First-principles data

La8CoIr2 (space group C2/m) / r2SCAN / Im ε_inter at ħω = 0.5 eV 83 / Im ε_inter at ħω = 0.75 eV 49 / Im ε_inter at ħω = 1 eV 39 / Im ε_inter at ħω = 1.25 eV 33 / Im ε_inter at ħω = 1.5 eV 28 / Im ε_inter at ħω = 2 eV 19